In2Al5GeSb6 in P1, middle pair by DFT (r2SCAN) => length of lattice vector a 7.623 Å, unit-cell parameter b 7.613 Å, cell length c 15.79 Å, d_min(Ge–Ge) 6.139 Å
In3Sn in I4/mmm, (100) face, 9.4 Å film by DFT (r2SCAN) => mean distance to the closest neighbouring atom 3.261 Å, slab thickness between the outermost nuclei 7.090 Å, minimum interatomic distance 3.239 Å
zinc sulfide in P3m1, substitutional zirconium impurity at the zinc site (site 1 of 8), 1 in 24 by hybrid DFT (HSE06) => calculated largest gap near EF 2.466 eV, calculated electronic gap between occupied and empty levels 0.436 eV, total spin moment ms of the cell 2 Bohr magnetons, largest local spin magnetic moment μ_spin 1.066 Bohr magnetons; vs experiment: undoped ZnS (β (cubic)): band gap = 3.6 eV (direct)
SrCa2Zn2Si2 in R-3m, (11-20) face, 6.3 Å film by DFT-PBEsol => density of states N(E) averaged over approximately EF ± 0.2 eV 0.610 states/eV per atom